- Cr5ScTe9 (#182): r²SCAN+rVV10 ρ 6.28 g/cc, energy above the convex hull of competing phases 86 meV per atom, cohesion energy 3.57 eV/atom, density of states at the Fermi energy 0.36 per eV per atom
- Na4Sb2O5 (#8): PBEsol theoretical band gap 1.05 eV
- V2TiLiF15 (#161): r²SCAN+U+rVV10 exfoliation energy normalised by in-plane area 15.1 meV/Å²
- Ta2Zn4O9 (#60): HSE06 theoretical band gap 5.03 eV
- chalcopyrite CdSiP2: r²SCAN hydrogenic donor binding energy 35.3 meV, donor Bohr radius 16.8 Å, effective static dielectric constant seen by a point charge 12.1
- LaCs4H2S2 (#164): r²SCAN ρ 3.56 g/cc, energy above the convex hull of competing phases 39 meV per atom, cohesion energy 2.96 eV/atom, density of states at the Fermi energy 0.30 per eV per atom
- Lu2C(01-12) (#164): r²SCAN γ_surf 1.12 J/m^2
- Ca3N2 (#60), neutral V_N center, N-rich: r²SCAN formation energy E_f 3.08 eV
- Ga2MgO4 (#13): HSE06 theoretical minimum direct band gap 4.71 eV, theoretical band gap with SOC 4.66 eV, ρ 5.35 g/cc, energy above the convex hull of competing phases -39 meV per atom; vs expt.: Ga2MgO4 (spinel, Fd-3m): density 5.298 g/cm³ (X-ray density)
- Al4MgGeN6 (#31): r²SCAN volume per atom 10.8 Å^3/atom
- NiHfB2O6 (#15): r²SCAN+U magnetic moment per atom 0.00 μB per atom
- Ta4HfLu3Ba8O24 (#221): r²SCAN incompressibility 163 GPa
- Ga3Ni2Li(111) (#123), no spin: r²SCAN WF 4.13 eV
- half-Heusler RuNbSb: r²SCAN+rVV10 heat of formation -0.52 eV/atom
- Al6Ni9Si10 (#166), neutral V_Ni center: r²SCAN net magnetic moment of the vacancy supercell relative to the pristine supercell 0.00 Bohr magnetons
- BaIrGe3 (P4/nmm): r²SCAN theoretical band gap 0.00 eV
- LaPbS(102) (#129): r²SCAN+rVV10 γ_surf 0.69 J/m^2
- Pt2CuAl (I4/mmm), (112) surface: RPBE (remark: on (112), C next to Pt, O to Al, Cu and Pt) RPBE dissociative adsorption energy of CO2 (adjacent fragments) 0.27 eV
- VSc2O5 (#63): HSE06 theoretical band gap 2.68 eV
- Mo6VS8(100) (#1): RPBE carbon adsorption energy calculated with the RPBE functional 3.16 eV, oxygen adsorption energy calculated with the RPBE functional -0.27 eV, RPBE adsorption energy of C relative to that of O 3.43 eV
- Ni18SiSb17 (P-62m): r²SCAN ρ 8.63 g/cc, energy above the convex hull of competing phases 22 meV per atom, cohesion energy 3.91 eV/atom, density of states at the Fermi energy 0.43 per eV per atom
- GeSi4H2I (#12), start: r²SCAN: G₀W₀@r²SCAN lowest direct r2SCAN+G0W0 bandgap 2.44 eV, offset of the smallest direct gap above the band gap in G0W0 starting from r2SCAN 0.19 eV
- Mo5WY6O18 (#4): r²SCAN+U volume per atom 12.4 Å^3/atom
- NiCo2Ti (#123): r²SCAN ρ 8.06 g/cc, energy above the convex hull of competing phases 22 meV per atom, cohesion energy 4.97 eV/atom, density of states at the Fermi energy 0.53 per eV per atom
- Ti5C4Bi (R-3m): r²SCAN volume per atom 12.5 Å^3/atom
- CaEu4C3P2 (Pnma), (010) surface: r²SCAN (remark: on (010), N next to Eu, H to Eu and P) ΔE‡_diss(NH3*, r²SCAN) 0.52 eV, r2SCAN transition-state energy for NH3 dissociation -0.62 eV
- Au2Re2Ta3 (#139): r²SCAN heat of formation -0.28 eV/atom
- FeNi11Ga2Al2 (P4/mmm): r²SCAN magnetic moment per atom 0.37 μB per atom
- Zn20Ge2Si18AsN39 (#1): a fit to the RPA's screening (on r²SCAN's bands) inverse range of the dielectric screening 1.42 Å⁻¹
- Na6WO8 (#157): r²SCAN ρ 3.68 g/cc, cohesion energy 4.11 eV/atom
- MgCuAs (P4/nmm): r²SCAN shear modulus G 39 GPa, modulus of elasticity in tension 101 GPa
- In2LiS3Cl (#212): r²SCAN+rVV10 magnetic moment per atom 0.00 μB per atom